DFT results

Crystal, Space group, System, Functional, Result
monoclinic MoReS2Te2, #6, under 8 GPa, PBE+D3(BJ), volume 18.6 Å³/atom
orthorhombic ordered Ta0.5Nb0.5P, #25, "Pmm2 ordering, 12% unlike pairs", r2SCAN, density 8.800 g/cm³; mean distance to the nearest neighbour 2.532 Å; lattice constant a 3.329 Å; lattice constant b 3.329 Å; lattice constant c 22.87 Å